Compound & System & Functional & Remark & Result \\
\hline
α-cristobalite SiO2(101) with 4.9 single silanols per nm² & band of the antisymmetric C-H stretch of CH3 bonded to N (the higher in wavenumber of 2 such; 2 modes per cell) at the reacting site after the step O-H* + SiMe2(NMe2)2 → O-SiMe2(NMe2)* + HNMe2, 1.6 nm² cell & r2SCAN+rVV10 & the product may have lower forms & average interatomic distance in the bonds that stretch 1.092 angstrom; Cartesian spring constant between the bonded atoms along the internuclear axis 30.3 eV/Å² \\
H-terminated Si(001)-(2×1) & band of the Si-H stretch of SiH bonded to Ge and two Si (one mode per cell) at the reacting site after the step H* + H* → H2(g) (with one atom from each of two neighbouring top atoms that aren't dimerised (SiH-H and GeH-H); each site atom also has an outer H), 2.4 nm² surface cell & rev-vdW-DF2 & the product may have lower forms & average interatomic distance in the bonds that stretch 1.505 angstrom \\